Calculated properties

r2SCAN+D4 predicts that Li4Zn2P2S [P-3m1] has a volume of 15.6 Å^3/atom.

DFT-r2SCAN predicts that orthorhombic BaLu$_{2}$O$_{4}$ [Pnma, #62] has an E$_{f}$ of -3.58 eV atom⁻¹.

r2SCAN+rVV10 gives rhombohedral CrGeS$_{3}$ [R$\bar{3}$, #148] a volume of 19.4 Å^3/atom.

r2SCAN+U predicts that Ni3PdPt2O9 [P3c1] has an E$_{f}$ of -0.89 eV atom⁻¹.

DFT-r2SCAN gives orthorhombic Y$_{2}$Pt$_{2}$O$_{7}$ [Pnma, #62] a r2SCAN-BTE phonon thermal conductivity at room temperature, maximised over all directions of 6.65 W m-1 K-1.

DFT-r2SCAN gives trigonal Ca$_{2}$Mg(CO$_{3}$)$_{3}$ [P31c, #159] a r2SCAN electronic dielectric constant of 2.63.

DFT-r2SCAN gives rhombohedral Co$_{4}$Ge$_{3}$Sb$_{6}$Te$_{3}$ [R$\bar{3}$, #148] an incompressibility of 90 GPa.

G0W0@r2SCAN, before the exciton predicts that GeTe2Se2S6O18F6 [P-1] has a theoretical G₀W₀ quasiparticle gap (excitonic effects neglected) of 3.71 eV.